Computed values

Crystal	Space group	Functional	Total-energy difference E − E_I41md [meV per atom]
niobium phosphide	No. 216	PET-OMat-S (machine-learned potential)	917.6